Calculations on an In substitutional on Al (In_Al) in tetragonal LaRhAl4Si2 in P4/mmm (1 in 16) with r2SCAN meta-GGA yield a density of electronic states g(E) within roughly 0.4 eV on either side of the Fermi level of 0.288 states/eV per atom.
Calculations on a Nb substitutional on Sc (Nb_Sc) in 2H-ScCuO2 in P63/mmc (1 in 8) with r2SCAN meta-GGA yield a unit-cell parameter a of 3.219 angstrom, a unit-cell parameter c of 11.38 angstrom, a mean dopant–neighbour distance over the 6 closest atoms of 2.139 angstrom and a lattice volume change on a per-atom basis of 0.379 %.
With r2SCAN meta-GGA, we obtain for an Au substitutional on Cu (Au_Cu) in cubic MgCu4In in F-43m (1 in 16) a density of electronic states g(E) within roughly 0.4 eV on either side of the Fermi level of 0.379 states/eV per atom.
Calculations on a Bi substitutional on Si (Bi_Si) in post-perovskite magnesium metasilicate (25% Bi) with HSE06 hybrid DFT yield a calculated maximum gap around the Fermi energy of 3.113 eV, a calculated ε(lowest unoccupied) − ε(highest occupied) of 1.797 eV, a total spin moment per cell of 1 μB and a largest on-site spin moment of 0.435 μB. In experiments on undoped MgSiO3 (enstatite, Pbca), the band gap is 8.8 eV (300 K, normal-incidence specular reflectance).
With MACE-MPA-0 (machine-learned potential), we obtain for the (11-20) surface plane of hexagonal ScZnIn in P63mc (8.9 Å film) a specific surface energy of 1.04 J m⁻².
Calculations on cubic V4CoOs3 in Im-3m with DFT (PBEsol) yield a bulk modulus B of 292 GPa.
With r2SCAN+rVV10, we obtain for a Cl substitutional on Se (Cl_Se) in tetragonal BeZnSe2 in P-4m2 (1 in 16) an energy of substitution of 1.99 eV.
Calculations on MoAl in Fd-3m with r2SCAN meta-GGA yield a unit-cell parameter a of 6.199 angstrom.
With HSEsol, we obtain for the (110) surface plane of tetragonal Sc4PdIn3 in P4/mmm (9.3 Å film) (remark: doubtful: it includes the strain energy of another functional's geometry) a specific surface energy of 1.21 J m⁻².
With PBEsol+U, we obtain for monoclinic CaMnGe2O7 in C2 a largest on-site spin moment of 3.041 μB.
Calculations on a neutral In-on-Ga antisite (In_Ga) (next to 3 As and 1 Sb) in monoclinic In2Ga3As3Sb2 in Cm (30-atom cell) with r2SCANh+SOC yield a calculated maximum gap around the Fermi energy of 0.306 eV and a calculated ε(lowest unoccupied) − ε(highest occupied) of 0.306 eV.
With DFT (PBEsol), we obtain for Fe substituting for Pt (site 1 of 3) in Co4Pt5Zn in P4/mmm (10% Fe) a density of electronic states g(E) within roughly 0.4 eV on either side of the Fermi level of 1.004 states/eV per atom, a spin polarization around the Fermi energy of -52.79 % and a largest on-site spin moment of 2.828 μB.
Calculations on the (100) surface plane of orthorhombic CoPd5 in Cmmm (5.7 Å film) with DFT (PBEsol) yield a density of electronic states g(E) within roughly 0.2 eV on either side of the Fermi level of 1.466 states/eV per atom, a spin polarization around the Fermi energy of -50.07 % and a largest on-site spin moment of 2.237 μB.
Calculations on H2FePO5 in C2/c with PBEsol+U (remark: not the ground state) yield a largest on-site spin moment of 4.347 μB.
Calculations on cubic Sr2TiRuO6 in Fm-3m with AM05 yield a magnetization M of 0.17 μ_B/atom.
Calculations on the (001) surface plane of monoclinic AuAgSn2 in P21/m (21.1 Å film) with r2SCAN meta-GGA (remark: doubtful) yield a density of electronic states g(E) within roughly 0.2 eV on either side of the Fermi level of 0.362 states/eV per atom.